Task: estimate the r2SCAN meta-GGA result for F trapped at a vacancy of C in Mo2C (Pbcn) (F next to 4 Mo and 2 C).
Answer: d_min(F-Mo) 2.01 Å, d_min(F-C) 2.50 Å, distance from F to the nearest occupied ideal Mo lattice site 1.71 Å and distance from F to the nearest C vacancy 1.8 Å